[r2SCAN] tetragonal Ca₄CdO₅ in I4/m: incompressibility = 122 GPa
[optB86b-vdW] tetragonal Ba₃Sc₂O₆ in I4/mmm: V/N = 16.6 Å³/atom
[r2SCAN] cubic Co₄Ga₃Ge in Im3̄m: transport spin polarization (negative if minority spins dominate) = 0.00 %, ωp,min over all directions = 4.57 eV, max. eigenvalue of the ωp tensor = 4.57 eV, ρλ product = 14.9 10⁻¹⁶ Ω m², (ρλ)_min (best transport axis) = 14.9 10⁻¹⁶ Ω m², worst-axis ρλ product = 14.9 10⁻¹⁶ Ω m²
[r2SCAN] monoclinic W₄B₃ in Pc: D_calc = 15.92 g/cm3, decomposition energy ΔEd (compound minus competing phases) = -6 meV per atom, cohesive energy of the solid = 7.54 eV/atom, density of states at the Fermi level = 0.36 per eV per atom
[r2SCAN] Tm3Ir2Si3 in Cmcm: D_calc = 10.96 g/cm3, decomposition energy ΔEd (compound minus competing phases) = 12 meV per atom, density of states at the Fermi level = 0.33 per eV per atom
[r²SCAN+rVV10] rhombohedral ZrGeTe₃ in R3̄: magnetization M = 0.00 Bohr magnetons per atom
[r2SCAN] cubic Ru₂FeSi(111) slab in Fm3̄m: specific surface energy = 3.00 J m⁻²
[RPBE] cubic La₃AsS₃(100) slab in P2₁3: ΔE_N (RPBE) = 0.46 eV